Simulation summary

| formula | symmetry | theory | result |
|---|---|---|---|
| bixbyite Ti2O3 | - | r2SCAN+U | theoretical least direct gap 0.57 eV |
| Zr7TiNi8CAs7 | No. 6 | DFT-PBEsol | shear modulus 80 GPa; Young's modulus 207 GPa |
| KPt2Ge5 | I4/mcm | DFT-r2SCAN | volume 24.5 Å³/atom |
| Na7Pr16InAlRu7O48 | P-1 | DFT-r2SCAN | volume 13.0 Å³/atom |
| MgGa3Sb8O16N | No. 3 | r2SCAN+rVV10 | volume 13.9 Å³/atom |
| Ti3Au4N2 (0001) | No. 164 | DFT-PBEsol | work function 5.01 eV |
| ZrSn2 | No. 70 | DFT-r2SCAN | density 7.97 g/cm³; energy above competing phases -42 meV/atom; states at Fermi level 0.34 per eV per atom |
| Sr2MgTeO6 | I4/m | r2SCAN+U, scaled to measurement | energy of Mn²⁺'s emission from r2SCAN+U 1.99 eV |